First-principles data

Sr₆Mg₂N (space group Fm3̄m, #225), neutral strontium self-interstitial, relative to the pure elements, supercell of 36 atoms by DFT-PBEsol => E_f 2.03 eV
SiSbSe₃, neutral selenium vacancy in a sheet, relative to the pure elements, supercell of 30 atoms by DFT-PBEsol => E_f 1.77 eV
CdHgZnSe3 (space group P1), neutral Zn vacancy (site 1 of 2), 24-atom cell, from the pure elements by DFT-HSE06 (remark: doubtful: it includes the strain energy of another functional's geometry) => E_f 4.03 eV
YbRh₂Si₂ (space group I4/mmm, #139), neutral silicon vacancy, relative to the pure elements, supercell of 25 atoms by DFT-r2SCAN => E_f 3.46 eV
U₂N₂Te (space group P3̄m1, #164), neutral uranium vacancy, relative to the pure elements, supercell of 30 atoms by rVV10 => E_f 3.72 eV
RbAuS₂O₈ (space group P1̄, #2), neutral copper interstitial defect, relative to the pure elements, supercell of 36 atoms by DFT (LDA) (remark: doubtful: it includes the strain energy of another functional's geometry) => E_f 0.56 eV
Ti₃Cr₃CN₅ (space group P3m1, #156), neutral nitrogen vacancy (site 4 of 5), relative to the pure elements, supercell of 48 atoms by DFT-HSE06 (remark: not the ground state; doubtful: it includes the strain energy of another functional's geometry) => E_f 2.27 eV
Mo4SSe3Te4 (space group P1), neutral S-on-Mo antisite (next to 2 S, 2 Se and 2 Te), 24-atom cell, from the pure elements by r2SCAN+rVV10 => E_f 4.30 eV
Ti3Nb2Al2C3 (space group R-3m), neutral Nb-on-Al antisite, 40-atom cell, from the pure elements by DFT-HSE06 (remark: doubtful: it includes the strain energy of another functional's geometry) => E_f 1.77 eV
alpha-KLuW₂O₈, neutral oxygen vacancy (site 3 of 4), relative to the pure elements, supercell of 48 atoms by r2SCAN+D3(BJ)-ATM => E_f 5.75 eV
PbCd5S2Se4 (space group Cm), neutral Se vacancy (site 2 of 4), 36-atom cell, from the pure elements by DFT (LDA) (remark: doubtful: it includes the strain energy of another functional's geometry) => E_f 3.53 eV
CaLa₄Ag₅ (space group P4/mmm, #123), neutral calcium-on-lanthanum antisite (site 1 of 2), relative to the pure elements, supercell of 40 atoms by PET-MAD-S 1.6 (machine-learned potential) => E_f -0.08 eV
TiTaGe (space group I4/mmm, #139), neutral titanium vacancy, relative to the pure elements, supercell of 30 atoms by PET-MAD-S 1.6 (machine-learned potential) => E_f 3.17 eV
CdSn₂S₃ (space group Imm2, #44), neutral sulfur vacancy (4-fold site), relative to the pure elements, supercell of 30 atoms by MACE-MPA-0 (machine-learned potential) (remark: doubtful: it includes the strain energy of another functional's geometry) => E_f 1.86 eV
Ta2Sn3Se10 (space group P-3m1), neutral Li interstitial, 45-atom cell, from the pure elements by MS-B86bl (remark: doubtful: it includes the strain energy of another functional's geometry) => E_f -1.29 eV
Fe₃Si (space group P4/mmm, #123), neutral silicon vacancy, Fe-rich limit, 32-atom supercell by PET-OMat-S (machine-learned potential) => E_f 2.12 eV